Simulation summary

- Ni5Ga2P in Cmmm, (010) surface, slab: large: learned potential, on a structure that it relaxed and DFT didn't adsorption energy of COOH by a learned potential, on a structure that it relaxed and DFT didn't -0.38 eV, adsorption energy of HCOO by a learned potential, on a structure that it relaxed and DFT didn't -0.56 eV, adsorption energy of COOH less that of HCOO by a learned potential, on a structure that it relaxed and DFT didn't 0.19 eV